Computed values

Within PBEsol on r2SCAN geometries, an extra Ge atom in amorphous SiO2 with one OH group to six Si (Fermi level at mid-gap) (remark: not checked against measurements; the glass is a bond-switching model; no lower charge was tried) is found to have a most stable charge state of 0.00 e. amorphous Si4O5N2 with one added Ge atom (midgap Fermi level) was studied in DD-PBE0 on r2SCAN geometries (remark: not checked against measurements; a learned potential made the glass; no lower charge was tried), where its most stable charge state equals 0.00 e. Within r2SCAN+rVV10 on r2SCAN geometries, amorphous HfO2 with one added Zn atom (midgap Fermi level) (remark: not checked against measurements; a learned potential made the glass) is found to have a most stable charge state of 2 e. amorphous La2Si2O7 with one added Zn atom (midgap Fermi level) was studied in r2SCAN+rVV10 on r2SCAN geometries (remark: not checked against measurements; a learned potential made the glass), where its most stable charge state equals 2 e. Within HSE06 on r2SCAN geometries, N_O at an a-type edge threading dislocation in ZnO [P63mc] (Burgers vector 1/3⟨11-20⟩, line along [0001], glide plane (1-100), core structure: 8 ring, one defect per 10.4 Å of line) (remark: not checked against measurements) is found to have a most stable charge state (at the core, Fermi level at mid-gap) of -1 e, a most stable charge state (in the bulk, Fermi level at mid-gap) of 0.00 e, a transition level above the bulk valence band (+1/-1, at the core) of 1.25 eV, a transition level above the bulk valence band (+1/0, in the bulk) of 0.01 eV and a transition level above the bulk valence band (0/-1, in the bulk) of 1.38 eV. amorphous Ta3N5 with one added Zn atom (midgap Fermi level) was studied in PBEsol on r2SCAN geometries (remark: not checked against measurements; a learned potential made the glass), where its most stable charge state equals 2 e. an extra Pt atom in amorphous Al2O3 (Fermi level at mid-gap) was studied in DFT-r2SCAN (remark: not checked against measurements; a learned potential made the glass), where its most stable charge state equals 0.00 e. an extra Y atom in amorphous TiO2 (Fermi level at mid-gap) was studied in PBEsol on r2SCAN geometries (remark: not checked against measurements; a learned potential made the glass), where its most stable charge state equals 3 e. amorphous Sc2O3 with one added Rh atom (midgap Fermi level) was studied in DD-PBE0 on r2SCAN geometries (remark: not checked against measurements; a learned potential made the glass), where its most stable charge state equals 1 e. an extra Ni atom in amorphous TiO2 (Fermi level at mid-gap) was studied in HSE06 on r2SCAN geometries (remark: not checked against measurements; a learned potential made the glass), where its most stable charge state equals 2 e. B interstitial at the Si-core 90° basal Shockley partial dislocation in SiC [P63mc] (4H polytype, Burgers vector 1/3⟨1-100⟩, line along ⟨11-20⟩, glide plane (0001), core structure: glide set, with the double-period reconstruction, one defect per 12.3 Å of line) was studied in HSE06 on r2SCAN geometries (remark: not checked against measurements), where its most stable charge state (at the core, Fermi level at mid-gap) equals 1 e, its most stable charge state (in the bulk, Fermi level at mid-gap) equals 1 e, its transition level above the bulk valence band (+1/0, at the core) equals 1.73 eV, its transition level above the bulk valence band (0/-1, at the core) equals 2.58 eV, its transition level above the bulk valence band (-1/-3, at the core) equals 2.86 eV and its transition level above the bulk valence band (+3/+2, in the bulk) equals 1.02 eV. Interstitial oxygen atom at a 90° Shockley partial dislocation in Ge [Fd-3m] (Burgers vector 1/6⟨112⟩, line along ⟨110⟩, glide plane (111), core structure: glide set, with the single-period reconstruction, one defect per 16.1 Å of line) was studied in HSE06 on r2SCAN geometries (remark: not checked against measurements; an electronic state is unsure), where its most stable charge state (at the core, Fermi level at mid-gap) equals 0.00 e and its most stable charge state (in the bulk, Fermi level at mid-gap) equals 0.00 e.